Computed values

When a C atom (in C12H29N3Ta; bonded to 2 H, N and C; 2.4 Å above the adsorbate-free surface's top heavy atom; one of 3 alike) of the adsorbed product of the step O-H* + Ta(NtBu)(NEt2)3 → O-Ta(NtBu)(NEt2)2* + HNEt2 on hydroxylated hexagonal La2O3(0001), with 10.0 OH per nm² (coverage 0.83 per nm²) is calculated with r²SCAN ΔSCF on r²SCAN+rVV10 geometries (remark: not checked against measurements; one of several forms of this termination; the surface is metastable, as it has a lower form; the product may have lower forms), the initial-state part of the C 1s shift (relative to C bonded to 2 H, N and C in gaseous Ta(NtBu)(NEt2)3, a mean over 6 such atoms) is -0.49 eV. We ran r²SCAN ΔSCF on r²SCAN+rVV10 geometries on a C atom (in C9H24N3Zr; bonded to 3 H and N; one of 3 alike) of the adsorbed product of the step Zr(NEtMe)4 → Zr(NEtMe)3* + NEtMe* on pristine TiN(100) (adsorbed at a surface density of 0.86 × 10¹⁴ per cm²) (remark: not checked against measurements; the product may have lower forms) and found that its initial-state part of the C 1s shift (relative to C bonded to 3 H and N in gaseous Zr(NEtMe)4, a mean over 4 such atoms, after adding the adsorbate-free surface's work function) is 0.50 eV. When a C atom (bonded to H and 2 C; one of 3 alike) of intact adsorbed pyridine on clean α-Al2O3(0001) surface (adsorbed at a surface density of 0.73 × 10¹⁴ per cm²) is calculated with r²SCAN ΔSCF on r²SCAN+rVV10 geometries (remark: not checked against measurements), the initial-state part of the C 1s shift (relative to C bonded to H and 2 C in gaseous pyridine, a mean over 3 such atoms) is 1.42 eV. When a C atom (in C5CrO5; bonded to O and Cr; one of 5 alike) of the adsorbed product of the step Cr(CO)6 → Cr(CO)5* + CO on β-Si3N4(0001) with 6.0 NH2 and 6.0 NH per nm² (coverage 0.67 per nm²) is calculated with r²SCAN ΔSCF on r²SCAN+rVV10 geometries (remark: not checked against measurements; the product may have lower forms), the initial-state part of the C 1s shift (relative to C bonded to O and Cr in gaseous Cr(CO)6) is -1.65 eV. When a C atom (in a molecule with no bond to the surface; bonded to N and 2 C) of intact adsorbed aniline on Ru(0001), with a full layer of H in fcc hollows (coverage 0.99 per nm²) is calculated with r²SCAN ΔSCF on r²SCAN+rVV10 geometries (remark: not checked against measurements), the initial-state part of the C 1s shift (relative to C bonded to N and 2 C in gaseous aniline, after adding the adsorbate-free surface's work function) is 0.79 eV.